derived from G0W0 with the Wannier-Mott model (from r2SCAN) predicts that lanthanum niobium vanadium oxide (LaNb2VO6) in #38 has a theoretical mismatch between the optical gap and 2.1 eV of 0.62 eV.

derived from G0W0 with the Bethe-Salpeter equation (from r2SCAN) predicts that La2LiHO3 in #71 has a theoretical mismatch between the optical gap and 2.1 eV of 1.43 eV.